{"compound": "Hf(OtBu)4 adsorbed on hydroxylated α-Al2O3(0001), with 15.3 bridging OH per nm²", "system": "molecular adsorption, coverage 0.73 nm⁻²", "method": "rev-vdW-DF2//r²SCAN+rVV10", "remark": "not checked against measurements", "adsorption energy, negative when adsorption is favourable [eV]": -0.94}